First-principles data

A Mg–Mn defect pair (MgGa–MnGa) in wurtzite GaN (charge -1, spin 2, about Cs symmetry, nucleus: Ga with 4 N at 1.92 to 1.96 Å, 3.18 Å from the atom with the most spin, mean of 2 alike) was studied in hybrid DFT (HSE06) (remark: the isotropic part lacks core polarization), where its gallium-69 contact hyperfine constant equals 25.5 MHz and its Ga-69 dipolar hyperfine constant A_dip (A∥ = A_iso + 2A_dip) equals 1.56 MHz.